Within transition-state theory on rev-vdW-DF2//r²SCAN+rVV10, the reaction C6H18NSi2* + H2O → SiMe3(NHSiMe3) + OH* at a full inhibitor layer of hexamethyldisilazane (bound by SiMe3(NHSiMe3) → Si2C6H18N* + ½ H2; 2.0 per nm²) on bare W(110) (1.48 nm² cell, gas at 10 Pa) (remark: r2SCAN+rVV10 missed its lab check on layers' densities and losses; a higher saddle may lie on the way; includes a rearrangement of the surface; some of the layer's molecules broke further as it was packed; the loss may only thin the layer) is found to have a log10(r_net / s⁻¹) per site at 150 °C, competing reactions neglected of 0.3, a log10(r_net / s⁻¹) per site at 250 °C, competing reactions neglected of 0.8, a log10(r_net / s⁻¹) per site at 350 °C, competing reactions neglected of 1.2 and a log10(r_net / s⁻¹) per site at 450 °C, competing reactions neglected of 1.5. The reaction O-H* + Ru(tmm)(CO)3 → O-Ru(CO)3(tmm·H)* (Ru(tmm)(CO)3 = tricarbonyl(trimethylenemethane)ruthenium) at a full inhibitor layer of tris(dimethylamino)(methyl)silane (bound by SiMe(NMe2)3 + H* → SiC5H15N2* + C2H7N; 0.7 per nm²) on methylated amorphous SiO2 (a model of SiOCH), with 2.8 Si-CH3 and 1.4 OH per nm² (1.45 nm² cell, gas at 10 Pa) was studied in transition-state theory on HSE06-D3(BJ)//r²SCAN+rVV10 (remark: not checked against measurements; one patch of a glass that a learned potential made; the product can fall back, so it assumes a further step that takes 1 s; the slab may have a lower form; with estimated vibrations), where its log10(r_net / s⁻¹) per site at 150 °C, competing reactions neglected equals -18.8, its log10(r_net / s⁻¹) per site at 250 °C, competing reactions neglected equals -17.9 and its log10(r_net / s⁻¹) per site at 350 °C, competing reactions neglected equals -17.2. The reaction MoO2Cl2 → MoO2Cl* + Cl* at a full inhibitor layer of methanethiol (bound by MeSH → CH3S* + ½ H2; 7.8 per nm²) on bare Mo(110) (1.54 nm² cell, gas at 10 Pa) was studied in transition-state theory on optB88-vdW//r²SCAN+rVV10 (remark: not checked against measurements; a product has no bond to the surface, and might desorb; an inhibitor lifts off the surface, over an unknown barrier; an unconfirmed saddle; includes a rearrangement of the surface; the adsorbed precursor is ionized, so this holds only at about one per cell; the inhibitors move aside, over an unknown barrier; the product can fall back, so it assumes a further step that takes 1 s; with estimated vibrations), where its log10(r_net / s⁻¹) per site at 250 °C, competing reactions neglected equals -5.9, its log10(r_net / s⁻¹) per site at 400 °C, competing reactions neglected equals -7.7 and its log10(r_net / s⁻¹) per site at 550 °C, competing reactions neglected equals -8.9. Within transition-state theory on ωB97M-V//r²SCAN+rVV10, the reaction Hf(MeCp)2Me(OMe) → Hf(MeCp)2(OMe)* + Me* (Hf(MeCp)2Me(OMe) = methoxo(methyl)bis(methylcyclopentadienyl)hafnium) on amorphous HfO2 film surface with an areal OH density of 6.7/nm² (at a gas pressure of 10 Pa, in a 1.19 nm² simulation cell) (remark: r2SCAN+rVV10 missed its lab check on sticking probabilities; a lower path may exist; one patch of a glass that a learned potential made; other bonds change too; the product can fall back, so it assumes a further step that takes 1 s; with estimated vibrations) is found to have a log10(r_net / s⁻¹) per site at 150 °C, competing reactions neglected of -9.3, a log10(r_net / s⁻¹) per site at 250 °C, competing reactions neglected of -7.3, a log10(r_net / s⁻¹) per site at 350 °C, competing reactions neglected of -8.7 and a log10(r_net / s⁻¹) per site at 450 °C, competing reactions neglected of -9.8. The reaction Si-H* + HfCp(NMe2)3 → Si-Hf(C5H5)(NMe2)2* + HNMe2 (HfCp(NMe2)3 = (cyclopentadienyl)tris(dimethylamido)hafnium) on Si(100)-(2×1), with one H on each dimer atom (1.18 nm² cell, gas at 10 Pa) was studied in transition-state theory on r²SCAN+rVV10 (remark: this method missed its lab check on sticking probabilities), where its log10(r_net / s⁻¹) per site at 150 °C, competing reactions neglected equals -2.2, its log10(r_net / s⁻¹) per site at 250 °C, competing reactions neglected equals -2.2, its log10(r_net / s⁻¹) per site at 350 °C, competing reactions neglected equals -2.2 and its log10(r_net / s⁻¹) per site at 450 °C, competing reactions neglected equals -2.2. The reaction O-H* + HfCp2Me2 → O-Hf(C5H5)2Me* + CH4 (HfCp2Me2 = bis(cyclopentadienyl)dimethylhafnium) on hydroxylated monoclinic ZrO2(-111) with 4.5 bridging OH nm⁻² (at a gas pressure of 10 Pa, in a 1.33 nm² simulation cell) was studied in transition-state theory on r²SCAN+rVV10 (remark: this method missed its lab check on sticking probabilities; includes a rearrangement of the surface), where its log10(r_net / s⁻¹) per site at 150 °C, competing reactions neglected equals 4.1, its log10(r_net / s⁻¹) per site at 250 °C, competing reactions neglected equals 3.8, its log10(r_net / s⁻¹) per site at 350 °C, competing reactions neglected equals 3.0 and its log10(r_net / s⁻¹) per site at 450 °C, competing reactions neglected equals 2.3. Within transition-state theory on rev-vdW-DF2//r²SCAN+rVV10, the reaction Ru(EtCp)2 → C14H17Ru* + H* (by C-H scission; Ru(EtCp)2 = bis(ethylcyclopentadienyl)ruthenium) at a full inhibitor layer of methanethiol (bound by MeSH → CH3S* + ½ H2; 6.3 per nm²), less one molecule per cell, on bare Ru(0001) (1.57 nm² cell, gas at 10 Pa) (remark: not checked against measurements; assumes that the H is carried off; with estimated vibrations) is found to have a log10(r_net / s⁻¹) per site at 150 °C, competing reactions neglected of -6.4, a log10(r_net / s⁻¹) per site at 250 °C, competing reactions neglected of -5.5 and a log10(r_net / s⁻¹) per site at 350 °C, competing reactions neglected of -4.8. The reaction O-H* + MoOCl4 → O-MoCl4(OH)* on amorphous Si2N2O surface model with NH2, OH and NH groups at respective areal densities of 1.7, 3.4 and 3.4 nm⁻² (at a gas pressure of 10 Pa, in a 1.18 nm² simulation cell) was studied in transition-state theory on r²SCAN+rVV10 (remark: this method missed its lab check on sticking probabilities; a higher saddle may lie on the way; its edge-sharing tetrahedra may be unusually reactive; one patch of a glass that a learned potential made; the product can fall back, so it assumes a further step that takes 1 s; the product is barely a minimum; the slab has a lower form; with estimated vibrations), where its log10(r_net / s⁻¹) per site at 150 °C, competing reactions neglected equals -9.9, its log10(r_net / s⁻¹) per site at 250 °C, competing reactions neglected equals -10.8, its log10(r_net / s⁻¹) per site at 350 °C, competing reactions neglected equals -11.4 and its log10(r_net / s⁻¹) per site at 450 °C, competing reactions neglected equals -11.8.